Formula & Symmetry & System & Method & Perpendicular strain ε_⊥ along the (0001) normal [%] \\
\hline
GaAl2BP4 & P3m1 & +1.5% biaxial strain in the (0001) plane & PBEsol & -0.587 \\
2H-NbSe2 & - & +1.5% biaxial strain parallel to (0001) & r2SCAN+D3(BJ) & -0.776 \\
Ti2Sn & P63/mmc & +1.5% biaxial strain in the (0001) plane & r2SCAN & -0.495 \\
trigonal Ga2BP3 & P3m1, No. 156 & -1.5% biaxial strain parallel to (0001) & r2SCAN & 0.560 \\
CsRb2At3 & P-3m1 & +1% biaxial strain in the (0001) plane & r2SCAN & -1.255 \\
trigonal Hf2TaSe3Te3 & P3m1, No. 156 & -4.5% biaxial strain parallel to (0001) & r2SCAN+D3(BJ) & 2.120 \\
rhombohedral BeZnTe2 & R3m, No. 160 & +4.5% biaxial strain parallel to (0001) & r2SCAN & -2.077 \\
rhombohedral Sc2CF2 & R-3m, No. 166 & +2.25% biaxial strain parallel to (0001) & HSE06+D3 & -1.040 \\
hexagonal Zr2N2Te & P6_3/mmc, No. 194 & +2% biaxial strain parallel to (0001) & r2SCAN & -1.492 \\
hexagonal ZrSiC2 & P6_3mc, No. 186 & -1.5% biaxial strain parallel to (0001) & HSE06 & 0.760 \\
rhombohedral RaSrBr4 & R-3m, No. 166 & +1% biaxial strain parallel to (0001) & r2SCAN & -1.193 \\
rhombohedral NaScAg2Cl6 & R3, No. 146 & +1.5% biaxial strain parallel to (0001) & r2SCAN & -1.883 \\
rhombohedral B5Bi2As2Sb & R3m, No. 160 & -1% biaxial strain parallel to (0001) & r2SCAN & 0.265 \\
trigonal Rb2AgRhH6 & P-3m1, No. 164 & -1.5% biaxial strain parallel to (0001) & r2SCAN & 0.029 \\
HfSe2 & R-3m & -3% biaxial strain in the (0001) plane & HSE06+D3 & 1.190 \\
Mg2CdZn3Te6 & P3m1 & +1.6% biaxial strain in the (0001) plane & r2SCAN & -1.053 \\
trigonal TaWSe2Te2 & P3m1, No. 156 & +1% biaxial strain parallel to (0001) & r2SCAN+rVV10 & -0.412 \\
trigonal HfZrS3Te & P3m1, No. 156 & +0.75% biaxial strain parallel to (0001) & r2SCAN+D3(BJ) & -0.352 \\
hexagonal TaSe2 & P-6m2, No. 187 & -3% biaxial strain parallel to (0001) & r2SCAN+D3(BJ) & 0.882 \\
rhombohedral GaAlP2 & R3m, No. 160 & +0.75% biaxial strain parallel to (0001) & r2SCAN & -0.346 \\
trigonal NbWSSe3 & P3m1, No. 156 & +0.8% biaxial strain parallel to (0001) & r2SCAN+D3(BJ) & -0.253 \\
In3Al2P4Sb & R3m & +3% biaxial strain in the (0001) plane & r2SCAN & -1.534 \\
rhombohedral Pt2Au3 & R-3m, No. 166 & +2% biaxial strain parallel to (0001) & r2SCAN & -2.374 \\
rhombohedral Si2GeSn & R3m, No. 160 & +2.4% biaxial strain parallel to (0001) & r2SCAN & -0.908 \\